Computed values

AlB5P6 [P-62m] / rVV10 / calculated band gap: 0.46 eV
InAl2 [I4/mmm] / LAK / density of states within about 0.2 eV of the Fermi level: 0.371 states/eV per atom / mean Fermi velocity: 13.35 10⁵ m/s
Hf2LaNaO6 [Fm-3m] / PBE0@PBE / calculated smallest direct gap: 5.648 eV
HfNW [P31m], +1.6% (11-20) biaxial strain / LDA / density of states within about 0.2 eV of the Fermi level: 0.297 states/eV per atom / energy relative to the unstrained cell: 11.01 meV/atom / mean in-plane stress, positive in tension: 8.399 GPa
AlAs3GaIn [P3m1], -4.5% (0001) biaxial strain / PBE / energy relative to the unstrained cell: 47.27 meV/atom / mean in-plane stress, positive in tension: -6.930 GPa
Cu3Pt [Pm-3m], lattice fixed to that of PtNi3 / SCAN / density of states within about 0.2 eV of the Fermi level: 0.435 states/eV per atom
Ba2O6PbTi [Fm-3m] / r2SCAN / calculated smallest direct gap: 2.039 eV
Ti4Si3Ge [P2/m] / PET-OMat-S (machine-learned potential) / formation energy: -0.52 eV/atom
AlGaO6Sc2 [P-6m2], -3.6% (0001) biaxial strain / HSE06 / calculated band gap: 5.22 eV
ScMnGa3 [P4/mmm] / PBE / largest spin moment on one atom: 2.630 μB
CuBiF4 [R-3m] / PBE / volume: 14.8 Å³/atom
MgCdZnSe3 [P3m1] / PBE / lowest optical phonon at the zone centre (negative if imaginary): 35.90 cm⁻¹